DFT results

Within HSE06, Li3Ag2HgAt6 (#157) (constrained to the Li3Ag2AuAt6 lattice) is found to have a calculated energy band gap of 0.00 eV.
Au2Cu3 (#139) (external pressure of 6 GPa) was studied in r²SCAN, where its unit-cell edge length a equals 3.035 Å, its c-axis lattice parameter equals 14.58 Å, its theoretical density equals 14.46 g/cm^3, its average distance from each atom to its closest neighbor equals 2.563 Å, its shortest Cu–X distance (X in the first shell) equals 2.466 Å and its longest Cu bond length in the first coordination shell equals 3.038 Å.
Within AM05, Y2FeZnC (#123) is found to have a frequency of the lowest Γ-point optical mode (negative values denote imaginary frequencies) of 39.54 cm-1.
Within evGW0@r2SCAN, Li2LaAlO4 (I-42m) is found to have a calculated energy band gap of 7.53 eV.
Within WC, Ge3STe2 (Cm) is found to have a volume per atom of 24.0 Å3/atom.
Within r2SCAN+D3(BJ), CoV2S6 (#12) is found to have a frequency of the lowest Γ-point optical mode (negative values denote imaginary frequencies) of -121.8 cm-1.
ordered Y2As0.5Sb0.5Bi (#10) (constrained to the Sc4AsSbBi2 lattice) was studied in r2SCAN+SOC, where its density of states N(E) averaged over approximately E_F ± 0.2 eV equals 0.147 states/eV per atom.
Within rVV10, PtS2Cl2 (#12) (uniaxial [010] strain of +2.4%) is found to have a frequency of the lowest Γ-point optical mode (negative values denote imaginary frequencies) of 97.24 cm-1.
ScAuO2 (#166) (ε_biax = +3% in the (0001) plane, all other strains zero) was studied in AM05, where its E_strain equals 20.21 meV per atom and its direction-averaged in-plane stress σ_ip (positive for tension) equals 7.390 GPa.
RbHS (#63) (external pressure of 6 GPa) was studied in HSE06, where its calculated energy band gap equals 3.92 eV.
Within PBEsol, CdZn2S3 (#119) is found to have a bulk modulus K of 72 GPa.
TiVW (#129) was studied in MACE-MPA-0 (machine-learned potential), where its elastic tensor component C44 equals 27.44 GPa, its ν_H equals 0.377, its longitudinal sound velocity v_l (polycrystalline) equals 4.739 km s⁻¹, its isotropic aggregate V_S equals 2.108 km s⁻¹ and its Debye temperature from elastic constants equals 283.4 K.